Computed values

orthorhombic BiInO3 in Pnma, p-type carriers / r2SCAN with spin–orbit coupling / Seebeck coefficient at 600 K and a carrier concentration of 1e+18 cm⁻³ 783 uV/K / Seebeck coefficient at 600 K and a carrier concentration of 1e+19 cm⁻³ 584 uV/K / Seebeck coefficient at 600 K and a carrier concentration of 1e+20 cm⁻³ 387 uV/K / Seebeck coefficient at 600 K and a carrier concentration of 1e+21 cm⁻³ 196 uV/K